Computed values

With harmonic transition-state theory on rev-vdW-DF2, we obtain for the reaction N2H4* → 2 NH2* on Mo(110) precovered with 1.7 (CH3)3CN per nm² (1.75 nm² cell) (remark: this method missed its lab check on clean surfaces' barriers; any barrier to entering the layer is left out) a log10(reaction probability per collision from the gas) at 300 °C, site blocking by the layer ignored of 0.0.
Calculations on a proton bound to O at the 180° domain wall on (11-20) in R3c LiTaO3 (the Y wall, charge +1, defect at (0.625, 0.875, 0.25) of the non-polar parent's rhombohedral cell, one defect per 81 Å² of wall) with PBEsol on r2SCAN+rVV10 geometries (remark: not checked against measurements; the defect changes its form as the wall passes; uncorrected for its images' field, which can attract the wall) yield an energy barrier for the domain wall to step through the defect in the easier direction of 0.088 eV, an energy barrier for the DW to step through the point defect, hard direction of motion of 0.111 eV, an overall activation energy for the domain wall to cross the defect, easier direction of 0.576 eV and an E$_{a}$ for domain-wall motion past the defect (overall, hard direction) of 0.601 eV.
With RPA@PBEsol//r2SCAN+rVV10, we obtain for HfCl$_{4}$ on hydroxylated β-Ga$_{2}$O$_{3}$(010) carrying 5.8 on-top and 5.8 bridging OH groups per square nanometre (intact molecule, surface coverage 0.73 nm^-2) (remark: not checked against measurements) an E$_{ad}$ (negative values indicate attraction to the surface) of -2.28 eV.
With DD-PBE0 on HSE06 geometries, we obtain for Ga on Hf's site in HfZrO4 (Pc) (polar orthorhombic phase, Hf and Zr in alternate (001) planes, charge +1, spin 1, about C1 symmetry) (remark: a lower, rearranged state exists) a total spin population on the Ga atoms of -0.01 electrons, a total spin population on the Hf atoms of -0.03 electrons, a total spin population on the O atoms of 2.06 electrons and a total spin population on the Zr atoms of -0.03 electrons.
Calculations on IrSb (P63/mmc) (r2SCAN structure) with DFT-HSE06 (remark: the lattice has imaginary phonons at 295 K in one or more functionals) yield a (ρ₀λ)_a, constant mean free path of 9.93 ×10⁻¹⁶ Ω m², a ρ₀λ product along c (constant mean free path approximation) of 10.7 ×10⁻¹⁶ Ω m² and a resistivity × mean free path (constant MFP, based on direction-averaged conductivity) of 10.2 ×10⁻¹⁶ Ω m².
With r2SCAN-D4/SMD//B3LYP-D4 with no outer waters, we obtain for the aqueous conversion of [TeO2F2(OH)2]²⁻ (octahedral, singlet) to [TeO3F2]²⁻ (trigonal bipyramidal, singlet) (balanced with H2O(l)) (remark: not checked against measurements) a standard Gibbs energy change at 25 °C of 6.0 kJ/mol.
With PBEsol ΔSCF on r2SCAN+rVV10 geometries, we obtain for a Cl atom (in Cl3Hf; bonded to Hf; Cl-Hf 2.33 Å) of reacted HfCl4 (split into Cl3Hf (on Al and Ru) and Cl (on Al and Ru)) on clean RuAl(110) surface (areal coverage of 1.00 per square nanometer) (remark: its lab check passed, but had no case like this; other products may be lower) a binding energy of the Cl 2p3/2 photoemission line (zero at the Fermi level, calibrated using one measured line) of 198.56 eV.
Calculations on interstitial H in amorphous Ga-Zn oxide (Ga:Zn = 1:2) (156-atom sample no. 7) with DFT-HSE06 (remark: a learned potential made the glass; the activation energy is too high, to judge by measurements) yield a percolation threshold energy for long-range hopping above the most stable site, charge state +1 of 1.42 eV.
Calculations on Gd on Si's site in α-quartz SiO2 (P3221) with DFT-HSE06 (remark: not checked against measurements) yield a minimum stable charge state of -1 e.
Calculations on the Si recoil in cubic ordered Si$_{0.5}$Ge$_{0.5}$ (F-43m, no. 216) (primary knock-on atom with 4 bonds to Ge, initial velocity along [0.27 -0.77 1], 48° from head-on with a bonded neighbor, aimed 1.0 Å wide of the Si atom 3.8 Å ahead, 144-atom system at 0 K) with r2SCAN molecular dynamics (remark: not checked against measurements) yield a stored energy E$_{stored}$ of the relaxed displacement damage from a primary knock-on atom of 11.9 eV of 7.02 eV.
With B2GP-PLYP-D3(BJ)//ωB97X-D3(BJ), we obtain for the appearance of O⁺ from gaseous TeO$_{2}$Br$_{2}$ under electron impact (co-products: TeOBr$_{2}$ + 2 e⁻) (remark: not checked against measurements) an E$_{th}$ (thermochemical, 0 K) of 15.64 eV.
Calculations on the etch step (*N)3Si(NH2) + HF(g) → (*N)3SiF + NH3(g) (HF replacing NH2, with a neighbouring group of the surface as the proton's relay) on β-Si3N4(10-10) with 4.5 NH2 and 4.5 NH per nm² (1.32 nm² cell) with r2SCAN+rVV10 (remark: not checked against measurements) yield a reactant adsorption energy (negative if bound) of -0.90 eV, an energy of reaction for infinitely separated reactants and products of -1.13 eV, a reaction energy before product desorption (relative to isolated reactants) of -1.52 eV and a desorption energy of the gas-phase product of 0.38 eV.
With r2SCAN+rVV10, we obtain for the P21/c monoclinic phase of ZrO$_{2}$ with Si dopants occupying 6.25% of cation sites (in-plane lattice fixed to the polar phase's (111) plane at +3% biaxial strain, most stable orientation of this phase, one Zr$_{30}$Si$_{2}$O$_{64}$ special quasirandom structure) a cell volume divided by the number of cation sites of 34.27 Å^3 and a half the trace of the in-plane stress tensor (tensile positive) of 0.9 GPa.
Calculations on the gas-phase dissociative electron attachment e⁻ + CH2=CMeCOOMe → CH3C(CH2)CO2⁻ + CH3 (parent molecule: methyl methacrylate) with PBE0-D3(BJ)//ωB97X-D3(BJ) (remark: not checked against measurements) yield an E$_{th}$ (thermochemical, 0 K) of 0.34 eV.
Calculations on hexagonal GaN (P6$_{3}$mc, no. 186) (wurtzite phase, strained uniaxially along the (11-20) normal, zero transverse strain) with RPBE yield a true stress at 18% tensile strain of 31.3 GPa, a true stress at 21% tensile strain of 32.3 GPa, a true stress at 24% tensile strain of 32.5 GPa, a true stress at 27% tensile strain of 32.0 GPa and a true stress at 30% tensile strain of 30.9 GPa.
Calculations on H diffusion into the Al(111) surface (H coverage 2.0 atoms/nm², from the most stable surface site to the most stable subsurface site up to 2.15 Å deep, tunneling neglected) with r2SCAN+rVV10 + harmonic transition-state theory on rescaled rev-vdW-DF2 geometries and vibrations yield a rate constant at 200 °C expressed as log₁₀(k/s⁻¹) of 6.8, a rate constant at 300 °C expressed as log₁₀(k/s⁻¹) of 7.9 and a rate constant at 400 °C expressed as log₁₀(k/s⁻¹) of 8.7.